Calculated properties

[optB88-vdW//rev-vdW-DF2] the reaction 2 Zn(C2H5)2(g) + MoO2F2(g) → Mo(s) + 2 Zn(C2H5)F(g) + C2H4(g) + 2 CO(g) + 3 H2(g) (remark: this method missed its lab check, putting depositions too far uphill): reaction energy without zero-point or thermal corrections = 4.32 eV, ΔrG at 200 °C, pi = 1 bar for every gas = 0.48 eV, ΔrG at 300 °C, pi = 1 bar for every gas = -0.18 eV, ΔrG at 400 °C, pi = 1 bar for every gas = -0.84 eV